With TASK, we obtain for a regular Si-Si bond with added 2 H near the interface of Si4O5N2 on Si(001) (in the amorphous Si4O5N2, 0.1 Å away from interface 2) (remark: one site in one model; shallow levels aren't counted) a Fermi-level-independent charge state within the band gap of Si of 0.00 e.
Calculations on Mo_C in orthorhombic Si2CN4 (space group Aea2, #41) with DFT-r2SCAN yield a distance between Mo and its nearest neighbor N in the -4 charge state of 1.80 Å and a magnitude of the Mo displacement from its lattice site for defect charge -4 of 1.56 Å.
Calculations on a Ga atom (bonded to 4 O; 3.05 Å from the defect) at an O vacancy (charge 0; the missing O was bonded to 2 In and 1 Ga; nearest metals In at 1.7 Å, In at 1.9 Å, Ga at 2.6 Å, Ga at 3.1 Å and Ga at 3.4 Å) in amorphous In-Ga-Zn oxide (In:Ga:Zn = 3:2:1) with DFT-r2SCAN (remark: such values missed their lab check; a learned potential made the glass) yield a ⁷¹Ga C_Q of -20.6 MHz and an electric-field-gradient (EFG) asymmetry η of 0.55.
With DD-RSH-CAM, we obtain for Ir_Si in tetragonal ZrSiO4 (space group I41/amd, #141) (remark: a further charge may be stable) a maximum stable charge state, q_max of 3 e and a minimum stable charge state of -5 e.